Calculated properties

When rock-salt SY (Fm-3m) is calculated with HSE06, the N(E) within ~0.4 eV of E_F is 0.345 states/eV per atom.